Calculated properties

Ga$_3$NaK$_2$Te$_6$ (No. 12) | LDA (remark: doubtful: it includes the strain energy of another functional's geometry) | ΔE$_{mix}$ vs. R$\bar{3}$m NaGaTe$_2$ and R$\bar{3}$m KGaTe$_2$: 5.454 meV/atom